Q: What does harmonic transition-state theory on r²SCAN+rVV10//rev-vdW-DF2 give for the surface reaction CH3* + O* ⟶ CH2* + OH* on the Rh(211) slab (remark: the same calculation in rev-vdW-DF2 missed its lab check on barriers; the slab's lower magnetic state isn't used)?
A: The log10 k_fwd (s⁻¹ per site, unit coverages) at 200 °C is 1.9, the log10 k_fwd (s⁻¹ per site, unit coverages) at 300 °C is 3.7, the log10 k_fwd (s⁻¹ per site, unit coverages) at 400 °C is 5.0 and the log10 of the backward rate constant in site⁻¹ s⁻¹ at 300 °C and unit coverages is 1.7.

Q: What does harmonic transition-state theory on rev-vdW-DF2 give for the reaction Mo(CH3C(O)CC(CH3)O)(acac)2* → Mo(acac)2* + CH3C(O)CC(CH3)O* on Mo(110) (acac: acetylacetonate) (remark: this method missed its lab check on barriers)?
A: The log10 of the forward rate constant in s⁻¹ at 200 °C is 6.5, the log10 of the forward rate constant in s⁻¹ at 300 °C is 7.7, the log10 of the forward rate constant in s⁻¹ at 400 °C is 8.6 and the log10 of the backward rate constant in site⁻¹ s⁻¹ at 300 °C and unit coverages is -4.7.

Q: What does harmonic transition-state theory on RPBE//rev-vdW-DF2 give for the surface reaction Al(CH3CH(CH2)CH3)2(ads) → Al(CH3CH(CH2)CH3)(ads) + CH3CH(CH2)CH3(ads) on IrAl(110) with Al/Ir termination?
A: The log10 of the forward rate constant in s⁻¹ at 200 °C is 8.8, the log10 of the forward rate constant in s⁻¹ at 300 °C is 9.5, the log10 of the forward rate constant in s⁻¹ at 400 °C is 10.0 and the log10 of the backward rate constant in site⁻¹ s⁻¹ at 300 °C and unit coverages is 3.6.

Q: What does harmonic transition-state theory on RPBE//rev-vdW-DF2 give for scission of CH3CCH* into CH3CC* and H* on Si-terminated MnP-type RhSi(011) (cell axes ordered b < a < c)?
A: The log10 of the forward rate constant in s⁻¹ at 200 °C is 0.9, the log10 of the forward rate constant in s⁻¹ at 300 °C is 3.1, the log10 of the forward rate constant in s⁻¹ at 400 °C is 4.7, the log10 of the backward rate constant in site⁻¹ s⁻¹ at 300 °C and unit coverages is 7.2 and the log10 of the fraction of gas-phase collisions with the surface that lead to reaction at 300 °C is -4.0.